Simulation summary

compound	symmetry	system	method	DOS near EF (about ±0.2 eV) [states/eV per atom]
(100)-oriented Ag7Cu surface	#65	7.8 Å thin film	LDA	0.269